First-principles data

r²SCAN predicts that orthorhombic ThAl₃C in Cmcm has an atomic volume of 17.6 A^3/atom.
r²SCAN+D4 predicts that rhombohedral (HF)₃(NF₃) in R-3 has an atomic volume of 11.7 A^3/atom.
r²SCAN, of the electrons alone, at long wavelengths gives anticotunnite Li₂S an index of refraction of 2.023 and a birefringence of 0.019.
r²SCAN+rVV10 gives cubic Na₃Bi₄ in I-43d a crystallographic density D_x of 7.14 g/cm³, an energy above the lowest-energy combination of other phases of 188 meV per atom, an atomization energy per atom of 2.08 eV per atom and a total DOS at the Fermi energy of 0.31 per eV per atom.
r²SCAN predicts that tetragonal CsPd₂Bi₂ in I4/mmm has a crystallographic density D_x of 7.98 g/cm³, an atomization energy per atom of 3.03 eV per atom and a total DOS at the Fermi energy of 0.498 per eV per atom.
r²SCAN predicts that orthorhombic ZrCuH₃ in Cmcm has a crystallographic density D_x of 6.43 g/cm³, an energy above the lowest-energy combination of other phases of 27 meV per atom, an atomization energy per atom of 3.67 eV per atom and a total DOS at the Fermi energy of 0.14 per eV per atom.
r²SCAN gives tetragonal Th₂Pd in I4/mcm a r2SCAN electron-phonon resistivity at room temperature in the lowest-resistivity direction of 49.16 μΩ·cm.
HSE06 with spin-orbit coupling predicts that α-SnO has a computed band gap of 0.49 eV. When SnO (P4/nmm) is measured, the band gap is 0.7 eV.
r²SCAN gives SrNiSi3 in I4mm a modulus of rigidity (G) of 63 GPa and a modulus of elasticity of 155 GPa.
HSE06 gives defect chalcopyrite HgGa₂S₄ a computed minimum direct band gap of 2.66 eV. As measured, it has a smallest direct gap of 2.85 eV (single crystal, 300 K, approximate, onset of direct transitions, Schottky barrier photosensitivity spectrum).
r²SCAN+rVV10 gives LiCaAs in Pnma a crystallographic density D_x of 3.34 g/cm³, an energy above the lowest-energy combination of other phases of -85 meV per atom and an atomization energy per atom of 3.54 eV per atom.
r²SCAN, with a core hole gives SrCu2Au3 in P6/mmm (element: Cu) an average Cu 2p3/2 binding energy (core-hole method) of 932.75 eV and a site-to-site spread in Cu 2p3/2 binding energy (max − min) of 0.00 eV.
r²SCAN, from the optical spectrum predicts that trigonal MgPd₂Al₂ in P-3m1 has a free-carrier plasma frequency ω_p of 6.72 eV.
r²SCAN predicts that monoclinic La₂W₃O₁₂ in C2/c has an atomic volume of 15.2 A^3/atom.
r²SCAN with independent particles and HSE06's gap, at long wavelengths predicts that monoclinic RbTeO₂F in P2₁/m has a long-wavelength birefringence in the independent-particle approximation of 0.153 and an independent-particle refractive index in the long-wavelength limit of 1.70.
r²SCAN+rVV10, averaged at 300 K gives Ba3PbSe4 in Pm-3m a direction-averaged hole mass of 0.40 mₑ.
a calculation of effective masses (r²SCAN on HSE06's structure, without spin-orbit coupling) gives GaSnSbO6 in Cm a lowest hole effective mass in any crystal direction of 2.03 mₑ, a hole effective mass in the heaviest direction of 14.8 mₑ, an energy separation between the highest and second-highest valence bands at the VBM k-point of 0.22 eV, a minimum vertical separation between the two lowest conduction bands near the CBM (r2SCAN) of 3.23 eV and a closest approach in energy of the top valence band to the next lower band around the VBM of 0.08 eV.
r²SCAN predicts that rhombohedral Ba₂ThSnO₆ in R-3 has a total magnetic moment per atom of 0.00 μB/atom.
r²SCAN predicts that CsAlS2 in C2/c has a high-frequency dielectric constant of 3.36.
r²SCAN gives cubic HgSi₂O₄ in F-43m an E_form of -2.42 eV per atom.
r²SCAN, of the electrons alone, at long wavelengths gives K2PtCl6-type Rb₂TeCl₆ a birefringence of 0.000 and an index of refraction of 1.821. Experiment gives it a refractive index of 1.867 (K2PtCl6 type, at 589 nm).
r²SCAN, of the electrons alone, at long wavelengths gives orthorhombic K₂SnS₃ in Cmc2₁ a birefringence of 0.298 and an index of refraction of 1.984.
r²SCAN predicts that orthorhombic ordered NaBeAs₀.₅P₀.₅ in Pmmn has an E_form of -0.56 eV per atom.
r²SCAN predicts that cubic Li₂NiSb in F-43m has a lowest plasma energy ħω_p over all polarisations of 5.37 eV, a planar-surface α_s of 49 %, a localized surface plasmon resonance quality factor −ε_1/ε_2 at 633 nm of 0.23, a reflectance at 633 nm of 29 %, a luminous transmittance in daylight (10 nm film) of 81 % and an absolute reflectance anisotropy between polarizations at 633 nm of 0 points.